First-principles data

Task: estimate the scalar-relativistic LDA result for a pair of neutral S and Hg atoms in vacuum (energies in the center-of-mass system, classical scattering by the repulsive branch of the lowest state identified) (remark: not checked against measurements).
Answer: elastic momentum-transfer cross section Qm at 100 eV 4.15 Å², elastic momentum-transfer cross section Qm at 300 eV 2.62 Å², elastic momentum-transfer cross section Qm at 1000 eV 1.44 Å² and elastic momentum-transfer cross section Qm at 3000 eV 0.731 Å²

Task: estimate the scalar-relativistic CCSD(T) result for an isolated pair of neutral Te and Re atoms (lowest electronic state found, classical scattering by the repulsive part of the potential, by centre-of-mass energy) (remark: not checked against measurements).
Answer: elastic momentum-transfer cross section Qm at 100 eV 5.76 Å²

Task: estimate the scalar-relativistic ωB97M-V result for a pair of neutral Co and Os atoms in vacuum (energies in the center-of-mass system, classical scattering by the repulsive branch of the lowest state identified) (remark: not checked against measurements).
Answer: elastic momentum-transfer cross section Qm at 100 eV 3.97 Å², elastic momentum-transfer cross section Qm at 300 eV 2.65 Å², elastic momentum-transfer cross section Qm at 1000 eV 1.57 Å² and elastic momentum-transfer cross section Qm at 3000 eV 0.882 Å²

Q: What does scalar-relativistic CCSD(T) give for a pair of neutral Al and W atoms in vacuum (energies in the center-of-mass system, classical scattering by the repulsive branch of the lowest state identified) (remark: not checked against measurements)?
A: The elastic momentum-transfer cross section Qm at 100 eV is 3.92 Å² and the elastic momentum-transfer cross section Qm at 300 eV is 2.37 Å².

Q: What does scalar-relativistic LDA give for an isolated pair of neutral Zr and Re atoms (lowest electronic state found, classical scattering by the repulsive part of the potential, by centre-of-mass energy) (remark: not checked against measurements)?
A: The elastic momentum-transfer cross section Qm at 100 eV is 4.64 Å², the elastic momentum-transfer cross section Qm at 300 eV is 3.19 Å², the elastic momentum-transfer cross section Qm at 1000 eV is 1.89 Å² and the elastic momentum-transfer cross section Qm at 3000 eV is 1.05 Å².

Q: What does scalar-relativistic MP2 give for a pair of neutral Si and Ag atoms in vacuum (energies in the center-of-mass system, classical scattering by the repulsive branch of the lowest state identified) (remark: not checked against measurements; less sure, as one determinant describes the pair poorly)?
A: The elastic momentum-transfer cross section Qm at 300 eV is 2.30 Å², the elastic momentum-transfer cross section Qm at 1000 eV is 1.17 Å² and the elastic momentum-transfer cross section Qm at 3000 eV is 0.560 Å².

Task: estimate the scalar-relativistic CCSD(T) result for an isolated pair of neutral Nb and Ag atoms (lowest electronic state found, classical scattering by the repulsive part of the potential, by centre-of-mass energy) (remark: not checked against measurements).
Answer: elastic momentum-transfer cross section Qm at 100 eV 4.80 Å², elastic momentum-transfer cross section Qm at 300 eV 3.10 Å², elastic momentum-transfer cross section Qm at 1000 eV 1.80 Å² and elastic momentum-transfer cross section Qm at 3000 eV 0.970 Å²

Q: What does scalar-relativistic PBE0 give for a pair of neutral Li and Cd atoms in vacuum (energies in the center-of-mass system, classical scattering by the repulsive branch of the lowest state identified) (remark: not checked against measurements)?
A: The elastic momentum-transfer cross section Qm at 100 eV is 2.12 Å², the elastic momentum-transfer cross section Qm at 300 eV is 1.09 Å², the elastic momentum-transfer cross section Qm at 1000 eV is 0.464 Å² and the elastic momentum-transfer cross section Qm at 3000 eV is 0.186 Å².

Task: estimate the scalar-relativistic ωB97M-V result for a pair of neutral Si and Sn atoms in vacuum (energies in the center-of-mass system, classical scattering by the repulsive branch of the lowest state identified) (remark: not checked against measurements; the basis may hold a barely bound electron too tightly).
Answer: elastic momentum-transfer cross section Qm at 3000 eV 0.584 Å²

Q: What does scalar-relativistic Hartree-Fock give for an isolated pair of neutral K and Pb atoms (lowest electronic state found, classical scattering by the repulsive part of the potential, by centre-of-mass energy) (remark: not checked against measurements)?
A: The elastic momentum-transfer cross section Qm at 100 eV is 5.16 Å², the elastic momentum-transfer cross section Qm at 300 eV is 3.04 Å², the elastic momentum-transfer cross section Qm at 1000 eV is 1.60 Å² and the elastic momentum-transfer cross section Qm at 3000 eV is 0.825 Å².

Q: What does scalar-relativistic CCSD(T) give for a pair of neutral Te and W atoms in vacuum (energies in the center-of-mass system, classical scattering by the repulsive branch of the lowest state identified) (remark: not checked against measurements; less sure, as one determinant describes the pair poorly)?
A: The elastic momentum-transfer cross section Qm at 100 eV is 5.76 Å².

Q: What does scalar-relativistic PBE0 give for a pair of neutral Sr and Xe atoms in vacuum (energies in the center-of-mass system, classical scattering by the repulsive branch of the lowest state identified) (remark: not checked against measurements)?
A: The elastic momentum-transfer cross section Qm at 100 eV is 6.20 Å², the elastic momentum-transfer cross section Qm at 300 eV is 3.64 Å², the elastic momentum-transfer cross section Qm at 1000 eV is 1.91 Å² and the elastic momentum-transfer cross section Qm at 3000 eV is 1.01 Å².

Task: estimate the scalar-relativistic ωB97M-V result for a pair of neutral Ru and Cs atoms in vacuum (energies in the center-of-mass system, classical scattering by the repulsive branch of the lowest state identified) (remark: not checked against measurements).
Answer: elastic momentum-transfer cross section Qm at 100 eV 5.39 Å², elastic momentum-transfer cross section Qm at 300 eV 3.54 Å², elastic momentum-transfer cross section Qm at 1000 eV 1.99 Å² and elastic momentum-transfer cross section Qm at 3000 eV 1.08 Å²

Q: What does scalar-relativistic Hartree-Fock give for a pair of neutral Os and Pb atoms in vacuum (energies in the center-of-mass system, classical scattering by the repulsive branch of the lowest state identified) (remark: not checked against measurements)?
A: The elastic momentum-transfer cross section Qm at 100 eV is 6.18 Å², the elastic momentum-transfer cross section Qm at 300 eV is 4.02 Å², the elastic momentum-transfer cross section Qm at 1000 eV is 2.35 Å² and the elastic momentum-transfer cross section Qm at 3000 eV is 1.36 Å².

Q: What does scalar-relativistic Hartree-Fock give for a pair of neutral B and Pt atoms in vacuum (energies in the center-of-mass system, classical scattering by the repulsive branch of the lowest state identified) (remark: not checked against measurements)?
A: The elastic momentum-transfer cross section Qm at 100 eV is 2.54 Å², the elastic momentum-transfer cross section Qm at 300 eV is 1.53 Å², the elastic momentum-transfer cross section Qm at 1000 eV is 0.743 Å² and the elastic momentum-transfer cross section Qm at 3000 eV is 0.339 Å².

Q: What does scalar-relativistic CCSD(T) give for a pair of neutral O and Pb atoms in vacuum (energies in the center-of-mass system, classical scattering by the repulsive branch of the lowest state identified) (remark: not checked against measurements)?
A: The elastic momentum-transfer cross section Qm at 100 eV is 3.36 Å², the elastic momentum-transfer cross section Qm at 300 eV is 2.03 Å² and the elastic momentum-transfer cross section Qm at 1000 eV is 1.03 Å².